DFT results

YPaO$_{4}$ in #166
functional: HSEsol
magnetic moment: 0.0 μB/atom

CaFeMoSb2(PO4)6 in R3, (0001) surface
functional: r2SCAN+U
surface energy: 0.9 J/m2